DFT results

According to HSE, trigonal ZnHfN2 (space group P3m1) has an E_form of -1.1 eV per atom.
At the r²SCAN level, LiPd2Be (space group Fm-3m) shows an E_form of -0.5 eV per atom.
At the HSEsol level, monoclinic Cd16Zn7BeSe16S8 (space group Pm) shows an E_form of -0.8 eV per atom.
According to r²SCAN+rVV10, orthorhombic CaB2C4 (space group Amm2) has an E_form of -0.3 eV per atom.
At the r²SCAN+rVV10 level, triclinic C5H4O2N4 (space group P-1) shows an E_form of 0.0 eV per atom.
At the r²SCAN+rVV10 level, rhombohedral CaSnSe2 (space group R-3m) shows an E_form of -1.3 eV per atom.
According to r²SCAN, cubic ZrZn3 (space group Pm-3m) (spin polarization neglected) has an E_form of -0.3 eV per atom.
According to r²SCAN, NdMgGa (space group P-62m) has an E_form of -0.6 eV per atom.
At the r²SCAN level, tetragonal Sc2RuTl (space group P4/mmm) shows an E_form of -0.6 eV per atom.
According to r²SCAN+rVV10, stibnite (antimony sulfide) has an E_form of -0.3 eV per atom. Measurements on it find a formation enthalpy of -36 kcal/mol, or -0.312 eV/atom (298 K).
At the r²SCAN level, hexagonal Hf2Mn3Ge (space group P6_3/mmc) shows an E_form of -0.4 eV per atom.
According to r²SCAN+D4, trigonal molybdenum sulfide selenide (space group P-3m1) has an E_form of -0.9 eV per atom.
At the r²SCAN level, hexagonal NdP3O9·3H2O (space group P-6) shows an E_form of -2.0 eV per atom.
According to r²SCAN+rVV10, hexagonal WRu3 (space group P-6m2) has an E_form of 0.1 eV per atom.
According to r²SCAN+rVV10, RbLaI4 (space group C2/c) has an E_form of -1.7 eV per atom.
At the r²SCANh level, Bi16Zr7SiO40 (space group Cm) shows an E_form of -2.1 eV per atom.
According to r²SCAN, tetragonal HfZr3O8 (space group I-42m) has an E_form of -3.7 eV per atom.
At the r²SCANh level, orthorhombic Mg11Zn24BeO36 (space group Fmm2) shows an E_form of -2.1 eV per atom.
According to r²SCAN+rVV10, tetragonal Ca2Sn2O5Cl2 (space group I4/mmm) has an E_form of -2.4 eV per atom.
At the r²SCAN level, trigonal Ti3Tc2Pd (space group P-3m1) shows an E_form of -0.6 eV per atom.
According to r²SCAN, tetragonal Li4WO5 (space group I4) has an E_form of -2.4 eV per atom.
According to r²SCAN, hexagonal PrHgTl (space group P-62m) has an E_form of -0.5 eV per atom.
According to r²SCAN, monoclinic Pb8In15AlO40 (space group Cm) has an E_form of -1.5 eV per atom.
According to r²SCAN+U+rVV10, Hg2NiTeO6 (space group R-3) has an E_form of -0.9 eV per atom.
At the r²SCAN+rVV10 level, monoclinic MgHg2Se3 (space group Cc) shows an E_form of -0.6 eV per atom.
According to r²SCAN, Sr2Zn3As2O2 (space group I4/mmm) has an E_form of -1.5 eV per atom.
According to r²SCAN, orthorhombic Ca7CoPt24O48 (space group Cmmm) has an E_form of -1.2 eV per atom.
According to r²SCAN+U, triclinic YSc7Cr8Te8O48 (space group P-1) has an E_form of -2.3 eV per atom.
At the r²SCAN+rVV10 level, orthorhombic TiCu3Ag (space group Pnma) (spin polarization neglected) shows an E_form of 0.0 eV per atom.
According to r²SCAN, Sr8V6O19 (space group Pmmm) has an E_form of -3.0 eV per atom.
According to r²SCAN, orthorhombic Pd6Se (space group Pnma) has an E_form of 0.0 eV per atom.
At the r²SCAN level, CdGa4Sb4S (space group R3m) shows an E_form of -0.3 eV per atom.